r²SCAN run on monoclinic Cs₂Ca₂H₂Cl₃F (space group C2/m) finished: E − E(Fmmm ordering) = -2.417 meV/atom
r²SCAN run on monoclinic Cu₃AgO₄ (space group P2) finished: E − E(Fmmm ordering) = 28.14 meV/atom
RPA@r2SCAN run on orthorhombic V₂Pd (space group Cmcm) finished: E − E(Fmmm ordering) = 27.87 meV/atom
r2SCAN+rVV10 run on orthorhombic Zr₂TiCo₃Cu₆ (space group Cmmm) (remark: doubtful: it includes the strain energy of another functional's geometry) finished: E − E(Fmmm ordering) = 1.083 meV/atom
HSE06 run on Ti3NbMn4 (space group C2/m) (remark: doubtful: it includes the strain energy of another functional's geometry) finished: E − E(Fmmm ordering) = 0.628 meV/atom
LDA run on orthorhombic Nb₂Ni (space group Fmmm), ordered variant in Fmm2 (remark: doubtful: it includes the strain energy of another functional's geometry) finished: E − E(Fmmm ordering) = 0.010 meV/atom
PBEsol run on orthorhombic K₂TeI₂Br₂ (space group Pmmn) finished: E − E(Fmmm ordering) = 5.552 meV/atom
MACE-MPA-0 (machine-learned potential) run on orthorhombic Li₃NpS₄ (space group Pmmm) finished: E − E(Fmmm ordering) = 80.16 meV/atom